formula & symmetry & case & functional & remark & result & expt. \\
\hline
Cd1 O4 Sn1 Zn2 & Pm & - & MACE-MPA-0 (machine-learned potential) & without LO-TO splitting & highest Γ-point phonon frequency 495 cm^-1 & - \\
Ge1 Ir1 Ru1 Si1 & P4mm & (001) biaxial strain, ε = +1% & SevenNet-l3i5 (machine-learned potential) & - & elastic strain energy 2.061 meV/atom; average of the two in-plane principal stresses (tension taken as positive) 2.356 GPa & - \\
Fe2 O14 P4 Sr1 & P$\bar{1}$ & - & rSCAN & not the ground state; doubtful & average electron effective mass 7.95 m_e & - \\
PtPdNi2Ge4 & Pm & -2% biaxial strain in the (001) plane & PET-OMat-S (machine-learned potential) & - & elastic strain energy 6.708 meV/atom; average of the two in-plane principal stresses (tension taken as positive) -3.565 GPa & - \\
B2 In2 N3 P1 & P$\bar{6}$m2 & - & rev-vdW-DF2 & - & formation energy 1.81 eV/atom & - \\
elemental antimony (Sb) & Pm$\bar{3}$m & initial symmetry R$\bar{3}$m & r2SCAN+D4 & - & calculated energy band gap 0.00 eV & Sb (amorphous): band gap 0.1 eV \\
Al4 Ni1 Ru1 & R$\bar{3}$m & - & MACE-MPA-0 (machine-learned potential) & - & elastic modulus C$_{44}$ 37.84 GPa; isotropic Poisson ratio (VRH) 0.333; longitudinal wave velocity of the polycrystalline aggregate 6.001 km/s; polycrystalline shear wave velocity 3.005 km/s; Debye temperature from elastic wave velocities 396.6 K & - \\
Ga2 In2 Se3 Te1 & P3m1 & - & HSE06 & - & calculated energy band gap 0.58 eV & - \\
Bi1 Nb1 O6 Sr2 & P4/mmm & - & PBE & - & density ρ 6.108 g cm⁻³; mean NN distance 2.246 Å; unit cell dimension a 4.278 Å; c 8.513 Å; average nearest-neighbor distance at the 12-coordinate Sr site 3.022 Å & - \\
As1 B1 Cr1 Fe2 & Cmcm & - & PBE & - & largest atomic spin magnetic moment 2.050 Bohr magnetons & - \\
O6 Si2 Zr1 & C222 & - & HSE06@PBE & - & calculated lowest direct bandgap 7.002 eV & - \\
Al1 Ga1 In2 S6 & P$\bar{6}$m2 & - & PBE+D3 & - & average electron effective mass 0.10 m_e & - \\